Q: What does r²SCAN + one-dimensional multiphonon theory with HSE06 coupling give for a Li(Ga)-Mg(Ga) pair in wurtzite gallium mononitride (space group P63mc) (total magnetic moment 2 μB for q = -1 and 1 μB for q = -2) (remark: the pair isn't bound at some charges; from an extrapolated curve; near or past the s-wave limit, so it only shows fast capture; such values missed their lab check badly, and real capture can be far faster)?
A: The hole capture cross-section σ_p at 300 K via direct multiphonon emission, defect charge q = -2 before capture is 3e-14 cm².

Task: estimate the HSE06 + one-dimensional multiphonon theory result for Mg on Hf's site next to Ti on Hf's site in monoclinic HfO2 (space group P21/c) (net spin 0 μB at charge -2 and 1 μB at charge -3) (remark: the pair isn't bound at some charges; such values missed their lab check badly, and real capture can be far faster).
Answer: electron capture cross section by direct multiphonon emission at 300 K for the defect in charge state -2 2.2e-19 cm², electron capture cross section by direct multiphonon emission at 150 K for the defect in charge state -2 1.5e-20 cm², electron capture cross section by direct multiphonon emission at 450 K for the defect in charge state -2 7.4e-19 cm², nonradiative electron capture coefficient at 300 K, direct multiphonon emission, for a center initially in charge state -2 2e-12 cm³/s and thermal activation energy of σ_n near 300 K, electron capture at q = -2 0.09 eV

Task: estimate the DD-r²SCAN + one-dimensional multiphonon theory with HSE06 coupling result for a Hf(Si)-V(N) pair in beta-trisilicon tetranitride (space group P63/m) (3-coordinate N site, mean N–Si bond length 1.73 Å, spin-only moments 0 μB (charge -1) and 1 μB (charge -2), charge -2 in a higher-lying local minimum) (remark: other routes probably dominate; such values missed their lab check badly, and real capture can be far faster).
Answer: electron capture cross section by direct multiphonon emission at 300 K for the defect in charge state -1 1.2e-22 cm²

Task: estimate the HISS + one-dimensional multiphonon theory with HSE06 coupling result for the point defect P(N) in wurtzite aluminium nitride (space group P63mc) (total magnetic moment 1 μB for q = +1 and 0 μB for q = 0) (remark: from an extrapolated curve; depends on where the coupling is taken; such values missed their lab check badly, and real capture can be far faster).
Answer: hole capture cross-section σ_p at 300 K via direct multiphonon emission, defect charge q = 0 before capture 6.9e-15 cm²

Task: estimate the r²SCAN + one-dimensional multiphonon theory with HSE06 coupling result for a vacancy of Ti in rutile TiO2 (space group P42/mnm) (net spin 0 μB at charge -2 and 1 μB at charge -3, in a metastable form at charge -3) (remark: one charge is never the lowest (negative U); one charge would lose its carrier to a band; depends on the cell's size; such values missed their lab check badly, and real capture can be far faster).
Answer: electron capture cross section by direct multiphonon emission at 300 K for the defect in charge state -2 1.2e-16 cm²